DFT results

| crystal | symmetry | case | theory | remark | result |
|---|---|---|---|---|---|
| Pb₂SnS₂Te | C2 | - | PBEsol | - | lattice parameter a 7.421 angstrom; lattice parameter b 12.78 angstrom; unit-cell edge length c 4.241 angstrom; mass density 7.293 g/cm3; mean nearest-neighbour distance 2.927 angstrom; average distance between Te and its 6 nearest neighbours 3.118 angstrom |
| BaNi₂As₂ (001) | C2/m | 11.7 Å thin film | PBE | doubtful: it includes the strain energy of another functional's geometry | specific surface energy 0.56 J m⁻² |
| Ge₃Si₃N₈ | R-3m | - | mBJ | - | calculated largest Eg near the Fermi energy 3.994 eV; calculated E_gap (HOMO-LUMO) 3.994 eV |
| MnAs (001) | Pnma | 6.0 Å thin film | rev-vdW-DF2 | - | net spin moment 1.16 μB/atom |
| In (0001) | P6₃/mmc | 13.8 Å thin film | PBEsol+D3(BJ) | - | mean density of states in a window of roughly ±0.2 eV centred on EF 0.509 states/eV per atom |
| Ti2SiGe | Pmmm | neutral Ti vacancy (site 1 of 2), 32-atom cell | PBE | - | mean radial shift ⟨Δr⟩ of the defect's first neighbours (negative if inward) -0.059 angstrom; largest displacement of a host atom 0.122 angstrom |
| stannite-type Cu₂CoSnS₄ | - | Snᵢ⁰ defect, 32-atom supercell | PBEsol | doubtful | M_tot per cell 2.047 μB |
| HfTiN₂F₂ | Pm | - | PBEsol | - | lattice parameter a 4.797 angstrom; lattice parameter b 3.203 angstrom; unit-cell edge length c 4.844 angstrom |
| LaCuOS | P-6m2 | (11-20) surface, 8.0 Å film | PBE+U+D3 | - | electron affinity (EA) 1.20 eV |
| SnCuO₂ | P4mm | - | PBE+D3(BJ) | - | lattice parameter a 3.859 angstrom; unit-cell edge length c 4.059 angstrom; mass density 5.887 g/cm3; mean nearest-neighbour distance 2.035 angstrom; mean interlayer d-spacing 4.059 angstrom |
| Hf₂CH | R-3m | - | PBE | - | calculated energy band gap 0.00 eV |
| TiCoNiAl (110) | P4mm | 4.2 Å thin film | PBE | - | specific surface energy 1.59 J m⁻² |
| RuCuAl₂ | Cmmm | Al_Ru⁰ defect (next to 8 Al, 3 Cu and 3 Ru), 32-atom supercell | MS2 | - | mean density of states in a window of roughly ±0.4 eV centred on EF 0.290 states/eV per atom |
| layered LiCoO₂ | R-3m | V_Co⁰ defect, 28-atom supercell | PBEsol | - | calculated largest Eg near the Fermi energy 0.531 eV |
| Pb₃SiGe₂C₆ | P31m | C_Ge⁰ defect, 36-atom supercell, referenced to the pure elements | r²SCAN+rVV10 | doubtful: it includes the strain energy of another functional's geometry | formation energy 5.06 eV |
| CoPt₂Ni (110) | Pmmm | 6.5 Å thin film | PBE | - | specific surface energy 1.69 J m⁻² |
| InAl2PAs2 | Cm | (010) surface, 6.1 Å film | HSE06@PBE | - | ionization energy 5.72 eV |
| elpasolite Rb₂KCrF₆ (110) | - | 9.5 Å thin film | PW91 | - | net spin moment 0.30 μB/atom |
| WSiGe (010) | Cmmm | 11.9 Å thin film | r²SCAN | doubtful: it includes the strain energy of another functional's geometry | specific surface energy 1.90 J m⁻² |
| SnSi₃ | P3m1 | V_Si⁰ defect (next to 1 Si and 3 Sn), 36-atom supercell | r²SCAN | doubtful | M_tot per cell 0.453 μB; maximum spin magnetic moment on a single atom 0.092 μB |
| InCr₃O₄Cl₄ | Pmm2 | two-dimensional (2D) nanosheet, 2 layers thick | rVV10 | doubtful | ionization energy 5.46 eV |
| CdZn₅O₆ | P3m1 | Fe_Zn defect (site 1 of 5), 1 of 15 replaced | PBEsol | doubtful: the moment doesn't fit the electron count, so bands are partly filled on this k-mesh | M_tot per cell 4.6 μB; maximum spin magnetic moment on a single atom 3.848 μB |
| Be₄TiV | F-43m | - | SevenNet-0 (machine-learned potential) | - | formation energy from the elements -0.24 eV per atom |
| Pb₅SSe₂Te₂ (010) | R3m | 8.8 Å thin film | PBEsol | - | mean nearest-neighbour distance 2.857 angstrom; slab thickness d between the centres of the outermost atoms 6.997 angstrom; shortest interatomic contact 2.734 angstrom |